Calculated properties

[DFT-PBEsol] BaRu2Sb2 in I4/mmm, wavelength: 633, thickness: 10: ⟨σ_abs⟩/V over the 400–700 nm band for a small sphere in H₂O = 17.7 μm² per μm³, ⟨σ_abs⟩/V over the 700–1350 nm band for a small sphere in H₂O = 6.4 μm² per μm³, mean interband contribution to Im ε between 800 and 2500 nm = 21.7
[DFT-r2SCAN] TiPtSi in Pnma: ⟨σ_abs⟩/V over the 400–700 nm band for a small sphere in H₂O = 13.6 μm² per μm³
[DFT-r2SCAN] Pd₂TeSe₆ in R3̄, wavelength: 633, thickness: 10: ⟨σ_abs⟩/V over the 400–700 nm band for a small sphere in H₂O = 11.4 μm² per μm³, ⟨σ_abs⟩/V over the 700–1350 nm band for a small sphere in H₂O = 2.5 μm² per μm³, mean interband contribution to Im ε between 800 and 2500 nm = 74.9
[DFT-r2SCAN] NaBaNiGa in Cmcm, wavelength: 633, thickness: 10: ⟨σ_abs⟩/V over the 400–700 nm band for a small sphere in H₂O = 40.0 μm² per μm³, ⟨σ_abs⟩/V over the 700–1350 nm band for a small sphere in H₂O = 9.2 μm² per μm³, mean interband contribution to Im ε between 800 and 2500 nm = 33.4